amorphous silicon-arsenic-antimony-selenium (19 at.% Si, 9 at.% As, 7 at.% Sb and 65 at.% Se) by r2SCAN with HSE06's shift (remark: a learned potential made the glass) -> optical constant n at 1550 nm 2.414
amorphous SnO₂, interstitial chlorine atom (Clᵢ), site-to-site average by DFT-HSE06 (remark: this method missed its lab check; a learned potential made the glass; only 3 of 6 sites gave a value; often inside a band) -> vertical level position in the gap measured from EV, charge change 0 to -1 3.16 eV, vertical charge transition level below the CBM, charge 0 to -1 -0.93 eV
amorphous (Si₀.₈₇Zr₀.₁₃)O₂ by r2SCAN+rVV10 (remark: a learned potential made the glass; the cells have voids; this method failed its lab check; its conductivities tend to be low) -> harmonic (Allen-Feldman) thermal conductivity at 100 K 0.442 W/m·K, harmonic (Allen-Feldman) thermal conductivity at 150 K 0.596 W/m·K, harmonic (Allen-Feldman) thermal conductivity at 200 K 0.701 W/m·K, harmonic (Allen-Feldman) thermal conductivity at 250 K 0.777 W/m·K, harmonic (Allen-Feldman) thermal conductivity at 400 K 0.914 W/m·K, harmonic (Allen-Feldman) thermal conductivity at 500 K 0.964 W/m·K
amorphous AlN, substitutional scandium impurity at the aluminum site (Sc(Al)), site-to-site average by DFT-r2SCAN (remark: the same calculation in HSE06 failed its lab check in oxides; a learned potential made the glass) -> transition level ε(+/0) measured from the VBM -0.01 eV, transition level ε(0/-) measured from the VBM 2.80 eV
amorphous Al₂HfO₅, substitutional cadmium impurity at the hafnium site (Cd(Hf)), site-to-site average by DFT-HSE06 (remark: this method failed its lab check; a learned potential made the glass) -> transition level ε(0/-) measured from the VBM 2.30 eV, transition level ε(0/-) measured down from the CBM 3.43 eV, transition level ε(-/2-) measured from the VBM 1.42 eV, transition level ε(-/2-) measured down from the CBM 4.31 eV, transition level ε(0/2-) measured from the VBM 1.86 eV, transition level ε(0/2-) measured down from the CBM 3.87 eV
NiY glass by DFT-r2SCAN (remark: a learned potential made the glass) -> harmonic specific heat at 500 K 0.333 J/g·K, harmonic specific heat at 600 K 0.335 J/g·K
amorphous Al46Hf24Si17Zr13 oxide by r2SCAN+rVV10 (remark: a learned potential made the glass) -> mass density (ρ) 5.104 g/cm3, modulus of elasticity 138.472 GPa, mean cation coordination number 5.154, mean bond length ⟨d⟩ 1.931 angstrom, formation energy E_f -3.352 eV/atom
amorphous LaAlO₃, oxygen interstitial (Oᵢ), site-to-site average by DFT-HSE06 (remark: this method failed its lab check; a learned potential made the glass) -> transition level ε(0/2-) measured from the VBM 1.97 eV, transition level ε(0/2-) measured down from the CBM 3.29 eV